## [NbOCl(OH)4]2- in aqueous media, distorted octahedral, singlet
B3LYP-D4/C-PCM with no outer waters results
highest harmonic frequency: 3818 cm^-1

## [Cd(C2H8N2)(H2O)4]²⁺ dissolved in water, octahedral, singlet, ligand bound by 2 amine N; ligand, in any protonation state: ethylenediamine
B3LYP-D4/C-PCM with no outer waters results
highest harmonic frequency: 3831 cm^-1

## water-solvated [Ta(H2PO4)2(OH)3(H2O)] complex, octahedral, singlet, ligand bound by 2 phosphoryl O, protonated at phosphoryl O ×4; ligand, in any protonation state: phosphate
B3LYP-D4/C-PCM with no outer waters results
highest harmonic frequency: 3816 cm^-1

## aqueous-phase [Sb(C2H3O2)(OH)3]−, seesaw, singlet, ligand bound by 1 carboxyl O; ligand, in any protonation state: acetate
B3LYP-D4/C-PCM with no outer waters results
highest harmonic frequency: 3784 cm^-1

## aqueous species Bi(C3H4N2)(H2O)7³⁺, dodecahedral, singlet, ligand bound by 1 ring N, protonated at ring N; ligand, in any protonation state: pyrazole
B3LYP-D4/C-PCM with no outer waters results
highest harmonic frequency: 3826 cm^-1

## water-solvated [In(C2H6O7P2)(OH)(H2O)3] complex, octahedral, singlet, ligand bound by 2 phosphoryl O, protonated at alcohol O and phosphoryl O ×2; ligand, in any protonation state: 1-hydroxyethane-1,1-diphosphonate
B3LYP-D4/C-PCM with no outer waters results
highest harmonic frequency: 3804 cm^-1

## water-solvated [Ti(C5HF6O2)(OH)3(H2O)] complex, distorted octahedral, singlet, ligand bound by 2 carbonyl O; ligand, in any protonation state: hexafluoroacetylacetonate
B3LYP-D4/C-PCM with no outer waters results
highest harmonic frequency: 3825 cm^-1

## aqueous [Y(HPO4)(H2O)8]⁺, capped square antiprismatic, singlet, ligand bound by 1 phosphoryl O, protonated at phosphoryl O; ligand, in any protonation state: phosphate
B3LYP-D4/C-PCM with no outer waters results
highest harmonic frequency: 3841 cm^-1

## aqueous-phase [Al(C10H12N2O8)]−, distorted octahedral, singlet, ligand bound by 2 amine N and 4 carboxyl O; ligand, in any protonation state: ethylenediaminetetraacetate
B3LYP-D4/C-PCM with no outer waters results
highest harmonic frequency: 3144 cm^-1

## [Ni(C2H3O3)(H2O)4]⁺ in aqueous solution, octahedral, triplet, ligand bound by 1 alcohol OH and 1 carboxyl O, protonated at coordinated alcohol O; ligand, in any protonation state: glycolate
B3LYP-D4/C-PCM with no outer waters results
highest harmonic frequency: 3826 cm^-1

## aqueous [Co(NH3)(H2O)5]³⁺, octahedral, singlet
B3LYP-D4/C-PCM with no outer waters results
highest harmonic frequency: 3772 cm^-1

## aqueous species In(C2H8N2)(H2O)4³⁺, octahedral, singlet, ligand bound by 2 amine N; ligand, in any protonation state: ethylenediamine
B3LYP-D4/C-PCM with no outer waters results
highest harmonic frequency: 3799 cm^-1

## aqueous-phase [SnCl5(H2O)]−, octahedral, singlet
B3LYP-D4/C-PCM with no outer waters results
highest harmonic frequency: 3787 cm^-1

## aqueous [Hf(NH3)(OH)4(H2O)], distorted octahedral, singlet
B3LYP-D4/C-PCM with no outer waters results
highest harmonic frequency: 3856 cm^-1

## aqueous [Ni(CH2N5)(H2O)5]⁺, octahedral, triplet, ligand bound by 1 ring N; ligand, in any protonation state: 5-aminotetrazolate
B3LYP-D4/C-PCM with no outer waters results
highest harmonic frequency: 3827 cm^-1

## aqueous species Cr(C2H7NO)(H2O)5³⁺, octahedral, quartet, ligand bound by 1 alcohol O, protonated at amine N; ligand, in any protonation state: ethanolamine
B3LYP-D4/C-PCM with no outer waters results
highest harmonic frequency: 3803 cm^-1

## aqueous [Co(C3H5NO2S)(H2O)3], octahedral, quartet, ligand bound by 1 amine N, 1 carboxyl O and 1 thiol S; ligand, in any protonation state: L-cysteinate
B3LYP-D4/C-PCM with no outer waters results
highest harmonic frequency: 3837 cm^-1

## aqueous [Ni(C3H4N2)2(H2O)4]²⁺, octahedral, triplet, ligand bound by 2 ring N, protonated at ring N ×2; ligand, in any protonation state: imidazole
B3LYP-D4/C-PCM with no outer waters results
highest harmonic frequency: 3831 cm^-1

## aqueous-phase [Fe(C2H5O7P2)(OH)(H2O)3]−, octahedral, sextet, ligand bound by 2 phosphoryl O, protonated at alcohol O and phosphoryl O; ligand, in any protonation state: 1-hydroxyethane-1,1-diphosphonate
B3LYP-D4/C-PCM with no outer waters results
highest harmonic frequency: 3820 cm^-1

## aqueous-phase [Ge(HO2)2(OH)3]−, trigonal bipyramidal, singlet, ligand bound by 2 O, protonated at O ×2; ligand, in any protonation state: peroxide
B3LYP-D4/C-PCM with no outer waters results
highest harmonic frequency: 3790 cm^-1

## [MoO3(C2H3O2)(OH)]2- in aqueous media, distorted trigonal bipyramidal, singlet, ligand bound by 1 carboxyl O; ligand, in any protonation state: acetate
B3LYP-D4/C-PCM with no outer waters results
highest harmonic frequency: 3702 cm^-1

## [Ag(NH3)3]⁺ in aqueous solution, distorted T-shaped, singlet
B3LYP-D4/C-PCM with no outer waters results
highest harmonic frequency: 3582 cm^-1

## [CeCl(OH)(H2O)6]²⁺ dissolved in water, dodecahedral, singlet
B3LYP-D4/C-PCM with no outer waters results
highest harmonic frequency: 3826 cm^-1

## aqueous [GaCl3(H2O)], tetrahedral, singlet
B3LYP-D4/C-PCM with no outer waters results
highest harmonic frequency: 3749 cm^-1

## [Fe(C2H5NO2)(OH)(H2O)4]²⁺ dissolved in water, octahedral, sextet, ligand bound by 1 carboxyl O, protonated at amine N; ligand, in any protonation state: glycinate
B3LYP-D4/C-PCM with no outer waters results
highest harmonic frequency: 3820 cm^-1

## aqueous-phase [Ni(C2O4)(OH)(H2O)3]−, octahedral, triplet, ligand bound by 2 carboxyl O; ligand, in any protonation state: oxalate
B3LYP-D4/C-PCM with no outer waters results
highest harmonic frequency: 3828 cm^-1

## water-solvated [Ba(HPO4)(H2O)8] complex, capped square antiprismatic, singlet, ligand bound by 1 phosphoryl O, protonated at phosphoryl O; ligand, in any protonation state: phosphate
B3LYP-D4/C-PCM with no outer waters results
highest harmonic frequency: 3848 cm^-1

## [WO3(H2SiO4)]2- in aqueous media, distorted trigonal bipyramidal, singlet, ligand bound by 2 O, protonated at O ×2; ligand, in any protonation state: silicate
B3LYP-D4/C-PCM with no outer waters results
highest harmonic frequency: 3814 cm^-1

## [MnO4]2- in aqueous media, tetrahedral, doublet
B3LYP-D4/C-PCM with no outer waters results
highest harmonic frequency: 869 cm^-1

## [Ni(NH3)(OH)(H2O)4]⁺ in aqueous solution, octahedral, triplet
B3LYP-D4/C-PCM with no outer waters results
highest harmonic frequency: 3827 cm^-1

## [ScCl(H2O)7]²⁺ dissolved in water, square antiprismatic, singlet
B3LYP-D4/C-PCM with no outer waters results
highest harmonic frequency: 3830 cm^-1

## aqueous [Cu(NH3)3]⁺, trigonal planar, singlet
B3LYP-D4/C-PCM with no outer waters results
highest harmonic frequency: 3566 cm^-1